Computed values

HSE06 on r2SCAN+rVV10 geometries predicts that polar orthorhombic (space group No. 29) ZrO2 co-substituted with Gd (6.25% of cation sites) and Si (3.12% of cation sites) plus compensating O-site vacancies (1.56% of O sites) (fully relaxed, one Zr29Gd2SiO63 SQS, uniform switching through the tetragonal P4_2/nmc structure) (remark: not checked against measurements) has a ferroelectric switching barrier of 37.0 meV per formula unit.

DFT-LDA gives Ti-alloyed polar Pca2₁ Hf0.5Zr0.5O2 with Ti on 6.25% of cation sites ((001) film, ε_xx = ε_yy = -3%, single SQS cell (Hf15Zr15Ti2O64), lowest unconstrained switching pathway found, 32 f.u. switched) (remark: not checked against measurements; the path passes a structure below both polar states) a ferroelectric switching barrier of 27.7 meV per formula unit.

HSE06 on r2SCAN+rVV10 geometries predicts that polar orthorhombic (Pca21) HfO2 with Sr on 3.12% of the cation sites and compensating vacancies on 1.56% of the O sites ((001) film at +3% biaxial strain, one quasi-random Hf31SrO63 cell, uniform polarization reversal with oxygen crossing the cation planes, through Pbcm) (remark: not checked against measurements) has a ferroelectric switching barrier of 208.1 meV per formula unit.

HSE06 on r2SCAN+rVV10 geometries gives Y-doped ferroelectric ZrO2 (Pca21, 6.25% cation substitution, 1.56% of O sites vacant for charge compensation) with dopants filling adjacent (001) cation planes one after another (Zr30Y2O63 cell relaxed to zero stress, P reversal in 32 f.u., lowest-energy path obtained with no constraints imposed) (remark: not checked against measurements) a ferroelectric switching barrier of 16.8 meV per formula unit.

r²SCAN gives Ge-alloyed polar Pca2₁ Hf0.5Zr0.5O2 with Ge on 6.25% of cation sites (mechanically free, single SQS configuration Hf15Zr15Ge2O64, uniform polarization flip, spacer layers turn polar and polar layers turn into spacers) (remark: not checked against measurements; another path to the same state is lower) a ferroelectric switching barrier of 28.4 meV per formula unit.

r2SCAN+rVV10 gives Y/F co-substituted polar orthorhombic HfO2, Y at 12.5% of the cation sublattice and F at 6.25% of the anion sublattice (zero stress, single Hf28Y4O60F4 SQS, homogeneous polarization switching via Pbcm, O ions crossing the cation planes) (remark: not checked against measurements) a ferroelectric switching barrier of 153.7 meV per formula unit, a reaction energy of polarization switching, E_final − E_initial, without dopant rearrangement of 10.5 meV per formula unit and a P_sp (half the switching charge along c) of 63.7 μC/cm2.

HSE06 on r2SCAN+rVV10 geometries gives w-Al0.67Sc0.33N:La with La at 16.7% of cation sites ((0001) film, ε_xx = ε_yy = 0%, single SQS cell (Al24Sc16La8N48), lowest unconstrained switching pathway found, 48 f.u. switched) (remark: not checked against measurements) a ferroelectric switching barrier of 31.3 meV per formula unit.

GGA-PBEsol predicts that vacancy-compensated Zn-doped Pca2₁ ZrO2, Zn on 3.12% of cation sites and vacancies on 1.56% of O sites (zero stress, single Zr31ZnO63 SQS, homogeneous polarization switching via Pbcm, O ions crossing the cation planes) (remark: not checked against measurements) has a ferroelectric switching barrier of 126.9 meV per formula unit, a reaction energy of polarization switching, E_final − E_initial, without dopant rearrangement of 0.0 meV per formula unit and a P_sp (half the switching charge along c) of 65.8 μC/cm2.

DFT-LDA gives vacancy-compensated Cd-doped Pca2₁ Hf0.5Zr0.5O2, Cd on 6.25% of cation sites and vacancies on 3.12% of O sites (fully relaxed, one Hf15Zr15Cd2O62 SQS, uniform switching through the tetragonal P4_2/nmc structure) (remark: not checked against measurements) a ferroelectric switching barrier of 40.9 meV per formula unit, a reaction energy of polarization switching, E_final − E_initial, without dopant rearrangement of 27.9 meV per formula unit and a P_sp (half the switching charge along c) of 47.8 μC/cm2.

r2SCAN+rVV10 predicts that polar orthorhombic (Pca21) HfO2 with Al on 6.25% of the cation sites and compensating vacancies on 1.56% of the O sites (stress-free, one quasi-random Hf30Al2O63 cell, lowest unconstrained path found for polarization reversal in 32 formula units) (remark: not checked against measurements; may be too low; the saddle is unconfirmed) has a ferroelectric switching barrier of 38.5 meV per formula unit.

r2SCAN+rVV10 predicts that polar orthorhombic (space group No. 29) Hf0.5Zr0.5O2 co-substituted with Gd (12.5% of cation sites) and Si (6.25% of cation sites) plus compensating O-site vacancies (3.12% of O sites) (stress-free, single Hf13Zr13Gd4Si2O62 special quasirandom structure, lowest-barrier path found without constraints for polarization reversal in 32 formula units) (remark: not checked against measurements; a more distorted form of the stress-free polar phase is lower) has a ferroelectric switching barrier of 84.5 meV per formula unit.

DFT-LDA predicts that polar orthorhombic (Pca21) HfO2 with Mg on 3.12% of the cation sites and compensating vacancies on 1.56% of the O sites (stress-free, one quasi-random Hf31MgO63 cell, uniform polarization reversal with the polar and spacer layers swapping roles) (remark: not checked against measurements; another path to the same state is lower) has a ferroelectric switching barrier of 139.9 meV per formula unit.

GGA-PBEsol predicts that vacancy-compensated Y-doped Pca2₁ Hf0.5Zr0.5O2, Y on 6.25% of cation sites and vacancies on 1.56% of O sites ((111) film, -3% biaxial strain, Hf15Zr15Y2O63 SQS cell, homogeneous polarization switching with polar and spacer layers interchanged) (remark: not checked against measurements) has a ferroelectric switching barrier of 34.5 meV per formula unit, a reaction energy of polarization switching, E_final − E_initial, without dopant rearrangement of 21.3 meV per formula unit and a P_sp (half the switching charge along c) of 53.7 μC/cm2.

r2SCAN+rVV10 predicts that polar orthorhombic (Pca21) HfO2 with Al on 6.25% of the cation sites and compensating vacancies on 1.56% of the O sites, with the dopants filling adjacent cation planes in turn, normal to the polar phase's c axis (stress-free, Hf30Al2O63 cell, uniform polarization reversal through the tetragonal structure) (remark: not checked against measurements; the tetragonal structure is distorted) has a ferroelectric switching barrier of 68.9 meV per formula unit, a reaction energy of polarization switching, E_final − E_initial, without dopant rearrangement of 44.0 meV per formula unit and a P_sp (half the switching charge along c) of 46.6 μC/cm2.

r²SCAN gives w-Al0.75Sc0.25N:La with La at 16.7% of cation sites ((0001) film, ε_xx = ε_yy = +3%, single SQS cell (Al28Sc12La8N48), lowest unconstrained switching pathway found, 48 f.u. switched) (remark: not checked against measurements) a ferroelectric switching barrier of 19.9 meV per formula unit.

DFT-LDA predicts that vacancy-compensated Gd-doped Pca2₁ Hf0.5Zr0.5O2, Gd on 6.25% of cation sites and vacancies on 1.56% of O sites (biaxially strained (+3%) (111) film, single Hf15Zr15Gd2O63 SQS, coherent polarization reversal, O-crossing path through Pbcm (cation planes traversed)) (remark: not checked against measurements) has a ferroelectric switching barrier of 166.5 meV per formula unit, a reaction energy of polarization switching, E_final − E_initial, without dopant rearrangement of -6.4 meV per formula unit and a P_sp (half the switching charge along c) of 73.2 μC/cm2.

HSE06 on r2SCAN+rVV10 geometries gives Ti-alloyed polar Pca2₁ Hf0.5Zr0.5O2 with Ti on 12.5% of cation sites (stress-free, single Hf14Zr14Ti4O64 special quasirandom structure, lowest-barrier path found without constraints for polarization reversal in 32 formula units) (remark: not checked against measurements; may be too low; the saddle is unconfirmed) a ferroelectric switching barrier of 19.2 meV per formula unit.

r2SCAN+rVV10 gives polar orthorhombic (Pca21) ZrO2 with Gd on 6.25% of the cation sites and F on 3.12% of the anion sites (stress-free, one quasi-random Zr30Gd2O62F2 cell, uniform polarization reversal through the tetragonal structure) (remark: not checked against measurements) a ferroelectric switching barrier of 37.1 meV per formula unit, a reaction energy of polarization switching, E_final − E_initial, without dopant rearrangement of 5.7 meV per formula unit and a P_sp (half the switching charge along c) of 49.4 μC/cm2.

HSE06 on r2SCAN+rVV10 geometries gives w-AlN:Lu with Lu at 8.33% of cation sites ((0001) thin film, in-plane biaxial strain +1%, one Al44Lu4N48 quasirandom supercell, homogeneous ferroelectric switching along the path through the planar h-BN-like configuration) (remark: not checked against measurements) a ferroelectric switching barrier of 330.7 meV per formula unit.

r²SCAN predicts that polar orthorhombic (Pca21) ZrO2 with Yb on 12.5% of the cation sites and compensating vacancies on 3.12% of the O sites (stress-free, one quasi-random Zr28Yb4O62 cell, uniform polarization reversal through the tetragonal structure) (remark: not checked against measurements) has a ferroelectric switching barrier of 9.4 meV per formula unit, a reaction energy of polarization switching, E_final − E_initial, without dopant rearrangement of 1.3 meV per formula unit and a P_sp (half the switching charge along c) of 35.2 μC/cm2.

GGA-PBEsol gives polar orthorhombic (Pca21) HfO2 with La on 3.12% of the cation sites, Sc on 3.12% of the cation sites and compensating vacancies on 1.56% of the O sites (stress-free, one quasi-random Hf30LaScO63 cell, uniform polarization reversal through the tetragonal structure) (remark: not checked against measurements; the tetragonal structure is distorted) a ferroelectric switching barrier of 61.5 meV per formula unit, a reaction energy of polarization switching, E_final − E_initial, without dopant rearrangement of 24.0 meV per formula unit and a P_sp (half the switching charge along c) of 49.5 μC/cm2.

GGA-PBEsol predicts that polar orthorhombic (Pca21) Hf0.5Zr0.5O2 ((001) film, -2% biaxial strain, Hf16Zr16O64 SQS cell, homogeneous polarization switching with polar and spacer layers interchanged) (remark: not checked against measurements) has a ferroelectric switching barrier of 61.1 meV per formula unit and a P_sp (half the switching charge along c) of 60.7 μC/cm2.

r2SCAN+rVV10 predicts that polar orthorhombic (Pca21) HfO2 with Ti on 6.25% of the cation sites ((001) film at -1% biaxial strain, one quasi-random Hf30Ti2O64 cell, lowest unconstrained path found for polarization reversal in 32 formula units) (remark: not checked against measurements) has a ferroelectric switching barrier of 33.2 meV per formula unit.

HSE06 on r2SCAN+rVV10 geometries predicts that wurtzite-structure AlN containing 4.17 at.% lithium and 4.17 at.% vanadium relative to total cations (stress-free, one Al44Li2V2N48 SQS, homogeneous ferroelectric reversal along the path through the layered-hexagonal nonpolar reference) (remark: not checked against measurements) has a ferroelectric switching barrier of 169.2 meV per formula unit.